Q: What does r²SCAN give for Lu4Cu2O7 (P21/m)?
A: The D_calc is 8.36 g/cc and the energy of cohesion is 6.47 eV atom⁻¹.